First-principles data

Crystal & Space group & Case & Method & Remark & Result \\
\hline
Sn3SeTe2 & P-3m1 & As substituting for Se, 1 in 4 & WC & doubtful: it includes the strain energy of another functional's geometry & substitution energy 0.84 eV \\
NaBa$_{3}$Ru$_{2}$O$_{9}$ (sodium barium ruthenium oxide) & P-3m1 & neutral $\mathrm{Na_{i}}$ center, supercell of 30 atoms & PBEsol & - & density of states within about 0.4 eV of the Fermi level 0.561 states/eV per atom \\
ordered Al$_{2}$Te$_{0.5}$S$_{2.5}$ & Imm2 & - & HSE06 & - & energy of formation -1.08 eV/atom \\
LaCoNiAs$_{2}$ (lanthanum cobalt nickel arsenide) & I-4m2 & - & PBEsol+DMFT & - & largest lasting moment of a d shell in the paramagnet 0.469 μB; largest instantaneous moment of a d shell 1.426 μB; mass enhancement of the quasiparticles 1.613 \\